LDA predicts that Hg₆S₂SeTe₃ (#8) (under biaxial strain of -2% in the (001) plane) has an E_strain of 4.603 meV/atom and a half-trace of the in-plane stress tensor (compression negative) of -1.235 GPa.
AM05 gives a sheet of C (biaxial strain ε∥ = +0.8%) an E_strain of 4.306 meV/atom and a mean normal membrane stress (tension positive) of 3.117 N/m.
PET-OMat-S (machine-learned potential) gives 4H-BaMnO3 (P63/mmc) (-3% biaxial strain in the (11-20) plane) (remark: not the ground state) an E_strain of 20.09 meV/atom and a half-trace of the in-plane stress tensor (compression negative) of -8.465 GPa.
PET-MAD-S 1.6 (machine-learned potential) gives RuNiGe₂ (#11) (under biaxial strain of -1.2% in the (001) plane) an E_strain of 2.995 meV/atom and a half-trace of the in-plane stress tensor (compression negative) of -2.921 GPa.
SevenNet-l3i5 (machine-learned potential) gives Ba₃SrTa₂O₉ (#164) (+2% biaxial strain parallel to (112̄0), zero out-of-plane strain) an E_strain of 7.625 meV/atom and a half-trace of the in-plane stress tensor (compression negative) of 3.663 GPa.
PBEsol gives a sheet of Sb2S3 (+0.75% biaxial strain in its plane) an E_strain of 0.198 meV/atom and a mean normal membrane stress (tension positive) of 0.261 N/m.
revPBE predicts that LiNbO3-type MgSiO₃ (ε_[11̄00] = -2.4%, uniaxial) has an E_strain of 6.289 meV/atom and a uniaxial stress (tension positive) of -9.277 GPa.
EAM (force field) gives Fe₇Ni (#12) (under biaxial strain of -2% in the (001) plane) an E_strain of 12.34 meV/atom and a half-trace of the in-plane stress tensor (compression negative) of -8.701 GPa.
PET-OMat-S (machine-learned potential) predicts that tetrataenite (NiFe) (under biaxial strain of +0.75% in the (001) plane) has an E_strain of 0.803 meV/atom and a half-trace of the in-plane stress tensor (compression negative) of 1.505 GPa.
PBE gives Na₂TaNbO₆ (#146) (ε_[0001] = +0.75%, uniaxial) an E_strain of 0.357 meV/atom and a uniaxial stress (tension positive) of 1.235 GPa.
CHGNet 0.3.0 (machine-learned potential) predicts that ZnRh₂O₄ (#227) (+2% biaxial strain parallel to (001), zero out-of-plane strain) has an E_strain of 8.515 meV/atom and a half-trace of the in-plane stress tensor (compression negative) of 5.563 GPa.
PET-MAD-S 1.6 (machine-learned potential) gives alpha-Al2S3 (P61) (+2% biaxial strain in the (0001) plane) an E_strain of 3.676 meV/atom and a half-trace of the in-plane stress tensor (compression negative) of 1.313 GPa.
PET-OMat-S (machine-learned potential) predicts that K₄Sb₂O₅ (#38) (ε_[001] = -3.6%, uniaxial) has an E_strain of 2.860 meV/atom and a uniaxial stress (tension positive) of -1.398 GPa.
GFN1-xTB (tight binding) predicts that Ge₉Si (#119) (under biaxial strain of -2.4% in the (001) plane) has an E_strain of 9.768 meV/atom and a half-trace of the in-plane stress tensor (compression negative) of -2.746 GPa.
GFN1-xTB (tight binding) gives Ni8GeSi7 (Pm) (+4.5% uniaxial strain along [100], other dimensions held) (remark: doubtful: it relaxed to a cell whose proportions differ from the given one's by over 8%) an E_strain of 11.32 meV/atom and a uniaxial stress (tension positive) of 5.556 GPa.
LDA gives trigonal GeSb₄Te₇ (ε_[0001] = +0.5%, uniaxial) an E_strain of 0.095 meV/atom and a uniaxial stress (tension positive) of 0.202 GPa.